formula, symmetry, functional, result
CaCo₂SiP, #107, r2SCAN, C11 238 GPa; C12 42.1 GPa; C13 70.2 GPa; C33 165 GPa; C44 104 GPa; C66 98.3 GPa
Y2CoRhZn, Imm2, r2SCAN, C11 138 GPa; C12 72.2 GPa; C13 82.9 GPa; C22 152 GPa; C23 51.8 GPa; C33 151 GPa
Ho₃Pt₄, #148, r2SCAN, C15 -4.1 GPa
LaPd₂In, #194, r2SCAN, C11 144 GPa; C12 81.5 GPa; C13 60.9 GPa; C33 112 GPa; C44 28.8 GPa
Ca₂Au₃Al, #8, r2SCAN, C46 6.0 GPa
AgPdRhO₄, #74, r2SCAN, C44 47.7 GPa; C55 44.5 GPa; C66 23.5 GPa
Ti3Cu2Al4, C2/m, r2SCAN, C46 6.2 GPa
ZrTiO4, P21/c, r2SCAN, C44 141 GPa; C55 112 GPa; C66 180 GPa; C15 54.5 GPa; C25 -8.8 GPa; C35 53.5 GPa
ZnBeGe2N4, I-4, r2SCAN, C11 295 GPa; C12 138 GPa; C13 148 GPa; C33 314 GPa; C44 172 GPa; C66 164 GPa
Y₃CoRh, #11, r2SCAN, C46 -0.8 GPa
C₈H₁₈N₂O₁₂Se₂V₂, #2, r²SCAN+U+rVV10, C44 4.8 GPa; C55 3.2 GPa; C66 12.1 GPa; C14 4.0 GPa; C15 3.3 GPa; C16 8.8 GPa
Na2Cu2B12O21, C2/c, r2SCAN, C44 20.3 GPa; C55 27.3 GPa; C66 34.7 GPa; C15 1.1 GPa; C25 4.8 GPa; C35 -2.6 GPa